crystal  space group  case  functional  result
Nb₇VN₁₂  Pm, #6  -  r2SCAN meta-GGA  magnetic moment 0.00 Bohr magnetons per atom
Pd₄Pt₁₁Hg₂Bi₁₂Te₂  R-3m, #166  (0001) surface plane  RPBE  oxygen adsorption energy calculated with the RPBE functional 2.34 eV; OOH adsorption energy (RPBE) 4.10 eV; RPBE adsorption energy difference ΔE_O − ΔE_OOH -1.75 eV
Zr₂AlN MAX phase  -  (10-11) surface plane  r2SCAN+rVV10  workfunction 3.94 eV
Hf₈In₄N₅  P-6m2, #187  -  r2SCAN meta-GGA  incompressibility 158 GPa
Ta₂CoRu  Fm-3m, #225  -  r2SCAN meta-GGA  volume per atom 15.2 A^3/atom
Mg2CdSe3  Cc  -  HSEsol  calculated minimum direct energy gap 2.79 eV; calculated band-gap energy (incl. SOC) 2.66 eV; theoretical density 4.15 g/cm³; energy above the convex hull of competing phases 21 meV/atom
Li₄CdGe₂Te₃Se₄  C2, #5  -  HSE06 hybrid DFT  calculated band gap 2.42 eV
Ti3NbC4  Pm-3m  (100) surface, slab: large  r2SCAN meta-GGA  energy of adsorption of OH (r²SCAN meta-GGA) -0.09 eV
Pd₂Se  I4/mmm, #139  -  a learned potential, on a structure that the potential relaxed and DFT didn't  V_MLIP (MLIP-relaxed geometry, not DFT-relaxed) 19.12 A^3/atom; MLIP formation energy (MLIP-relaxed structure, no DFT relaxation) 0.046 eV per atom; MLP-predicted formation energy with respect to competing phases for a structure relaxed by the MLP only, without DFT 343 meV/atom
Sr₄Pb₄FeAl₃V₄O₂₄  P-43m, #215  -  HSE06 hybrid DFT  theoretical density 7.08 g/cm³; energy above the convex hull of competing phases 162 meV/atom
strontium metatantalate  Pbcn, #60  (010) surface plane  r2SCAN meta-GGA  ΔE_ads(NH₃) at a metal/metalloid cation site -1.27 eV
Mg2WPt9  P4/mmm  (001) surface  r2SCAN meta-GGA  γ_surf 2.06 J m-2